Calculations on a Ga atom (bonded to 5 O; to 4 O without the defect; 3.38 Å from the defect) at an O vacancy (charge +2; the missing O was bonded to 2 Ga and 1 Zn; nearest metals Ga at 1.9 Å, Ga at 2.2 Å, Zn at 2.5 Å, Ga at 3.4 Å and Ga at 3.5 Å) in amorphous Ga-Zn-O with Ga:Zn = 2:1 with r2SCAN meta-GGA (remark: such values missed their lab check; a learned potential made the glass) yield a ⁷¹Ga C_Q of 23.2 MHz and a quadrupolar asymmetry of 0.77.

Calculations on a Ga atom (bonded to 5 O at 1.87 to 2.23 Å) in amorphous Ga-Zn-O with Ga:Zn = 5:1 (defect-free, quenched sample 8) with r2SCAN with semicore states (remark: such values missed their lab check; a learned potential made the glass) yield a ⁷¹Ga C_Q of -15.3 MHz.

With HSE06 on r2SCAN geometries, we obtain for a Ga atom (neighbours O at 1.86, 1.90, 1.91 and 1.99 Å; H at 1.63 Å; nearest metal Ga at 3.00 Å; 1.63 Å from the defect) at an O vacancy with one H 2.9 Å away (charge -1; as H on metal; the missing O was bonded to 2 In and 2 Ga; the metals nearest to the vacant site are Zn at 0.9 Å, In at 2.2 Å, In at 2.4 Å, Ga at 2.6 Å and Zn at 3.4 Å) in amorphous In-Ga-Zn oxide (In:Ga:Zn = 2:3:1) (remark: such values missed their lab check; a learned potential made the glass; metals trap two of the electrons, and in HSE06 such forms are almost never as stable as charge +1) a ⁷¹Ga C_Q of 11.4 MHz and a quadrupolar asymmetry of 0.82.

With HSE06 on r2SCAN geometries, we obtain for a Ga atom (bonded to 4 O; 3.17 Å from the defect) at an O vacancy (charge 0; the missing O was bonded to 3 Ga; nearest metals Ga at 1.5 Å, Ga at 1.6 Å, Ga at 2.1 Å, Ga at 3.2 Å and Ga at 3.4 Å) in Ga2O3 in the amorphous state (remark: such values missed their lab check; a learned potential made the glass) a ⁷¹Ga C_Q of 27.3 MHz.

Calculations on a Ga atom (bonded to 4 O; 3.86 Å from the defect) at an O vacancy (charge +2; the missing O was bonded to 3 Ga; nearest metals Ga at 2.2 Å, Ga at 2.3 Å, Ga at 2.3 Å, Ga at 3.4 Å and In at 3.4 Å) in amorphous In-Ga oxide (In:Ga = 1:5) with r2SCAN meta-GGA (remark: such values missed their lab check; a learned potential made the glass) yield a ⁷¹Ga C_Q of -14.4 MHz and a quadrupolar asymmetry of 0.73.

Calculations on a Ga atom (bonded to 5 O; 2.85 Å from the defect) at an O vacancy holding two H (charge +2; as one H on metal and a hydroxyl; the missing O was bonded to 3 Ga; nearest metals Ga at 1.8 Å, Ga at 2.3 Å, Ga at 2.7 Å, Ga at 3.0 Å and Ga at 3.0 Å) in amorphous In-Ga-O with In:Ga = 1:2 with HSE06 on r2SCAN geometries (remark: such values missed their lab check; a learned potential made the glass) yield a ⁷¹Ga C_Q of -11.0 MHz.

With HSE06 on r2SCAN geometries, we obtain for a Ga atom (bonded to 4 O; 2.83 Å from the defect) at an O vacancy (charge 0; the missing O was bonded to 1 In and 2 Ga; nearest metals Ga at 1.8 Å, In at 1.8 Å, Ga at 2.8 Å, Ga at 3.3 Å and Zn at 3.3 Å) in amorphous multicomponent oxide with In, Ga and Zn cations in a mole ratio of 1:3:2 (remark: such values missed their lab check; a learned potential made the glass) a ⁷¹Ga C_Q of -13.9 MHz.

Calculations on a Ga atom (bonded to 4 O; 2.88 Å from the defect) at interstitial H (charge -1; as H on metal; nearest metals Zn at 1.6 Å, Ga at 2.9 Å, Zn at 3.0 Å, Zn at 3.2 Å and Ga at 3.4 Å) in amorphous Ga-Zn-O with Ga:Zn = 1:2 with LAK on r2SCAN geometries (remark: such values missed their lab check; a learned potential made the glass; usually not the lowest form at this charge) yield a ⁷¹Ga C_Q of 17.4 MHz.

With r2SCAN meta-GGA, we obtain for a Ga atom (with a share of the trapped electrons; neighbours O at 1.87, 1.88 and 1.95 Å; nearest metal Zn at 2.39 Å; 1.68 Å from the defect) at an O vacancy (charge 0; the missing O was bonded to 2 Ga and 1 Zn; nearest metals Ga at 1.7 Å, Zn at 1.9 Å, Ga at 2.9 Å, Ga at 3.0 Å and Ga at 3.6 Å) in amorphous Ga-Zn-O with Ga:Zn = 1:1 (remark: such values missed their lab check; a learned potential made the glass; includes a lasting rearrangement of the glass) a ⁷¹Ga C_Q of 21.3 MHz and a quadrupolar asymmetry of 0.84.

Calculations on a Ga atom (bonded to 4 O; 3.69 Å from the defect) at an O vacancy holding one H (charge -1; as H on metal; the missing O was bonded to 1 In, 1 Ga and 1 Zn; nearest metals Zn at 1.7 Å, In at 2.0 Å, Ga at 2.6 Å, Ga at 3.4 Å and Ga at 3.6 Å) in a-InGaZnO4 cooled at a rate of 3 × 10¹² K/s with HSE06 on r2SCAN geometries (remark: such values missed their lab check; a learned potential made the glass; metals trap two of the electrons, and in HSE06 such forms are almost never as stable as charge +1) yield a ⁷¹Ga C_Q of 15.1 MHz.

With LAK on r2SCAN geometries, we obtain for a Ga atom (with a share of the trapped electrons; neighbours O at 1.90, 1.91 and 1.92 Å; nearest metal Ga at 2.55 Å; 1.57 Å from the defect) at an O vacancy (charge 0; the missing O was bonded to 2 In and 2 Ga; nearest metals Ga at 1.6 Å, Ga at 1.7 Å, In at 2.6 Å, In at 2.8 Å and Ga at 3.4 Å) in amorphous In-Ga-O with In:Ga = 2:1 (remark: such values missed their lab check; a learned potential made the glass; includes a lasting rearrangement of the glass; the sign means little, as η is near 1) a ⁷¹Ga C_Q of -14.4 MHz and a quadrupolar asymmetry of 0.94.

With r2SCAN meta-GGA, we obtain for a Ga atom (bonded to 5 O; 3.86 Å from the defect) at an O vacancy holding one H (charge -1; as H on metal; the missing O was bonded to 1 In and 3 Zn; nearest metals Zn at 2.0 Å, Zn at 2.2 Å, In at 2.2 Å, Zn at 2.4 Å and Zn at 3.2 Å) in amorphous multicomponent oxide with In, Ga and Zn cations in a mole ratio of 2:1:3 (remark: such values missed their lab check; a learned potential made the glass; it may ionize in a larger cell; metals trap two of the electrons, and in HSE06 such forms are almost never as stable as charge +1) a ⁷¹Ga C_Q of -22.4 MHz and a quadrupolar asymmetry of 0.26.